Mg2Ga4Al (space group I4/mmm) was studied in r²SCAN, where its ε″ (interband, 0.5 eV) equals 52, its ε″ (interband, 0.75 eV) equals 44, its ε″ (interband, 1 eV) equals 58, its ε″ (interband, 1.25 eV) equals 44, its ε″ (interband, 1.5 eV) equals 33 and its ε″ (interband, 2 eV) equals 51.